{"formula": "chalcopyrite-type ZnGeP₂", "case": "temperature: 600", "xc": "Boltzmann equation in the hybrid HSE06", "mean phonon thermal conductivity at 600 K from Boltzmann transport with the HSE06 hybrid functional [W/m·K]": 18.08, "lowest directional lattice thermal conductivity at 600 K from the Boltzmann transport equation with HSE06 [W/m·K]": 17.77, "κ_L anisotropy (max/min) at 600 K from the HSE06 phonon BTE": 1.05, "mean relative phonon linewidth at 600 K (BTE, HSE06) [%]": 1.63}
{"formula": "CrTi₂O₅", "sg": "P-1", "case": "temperature: 600", "xc": "Boltzmann equation in the hybrid HSE06", "remark": "without scattering by spins", "mean phonon thermal conductivity at 600 K from Boltzmann transport with the HSE06 hybrid functional [W/m·K]": 6.70, "lowest directional lattice thermal conductivity at 600 K from the Boltzmann transport equation with HSE06 [W/m·K]": 6.10, "κ_L anisotropy (max/min) at 600 K from the HSE06 phonon BTE": 1.22}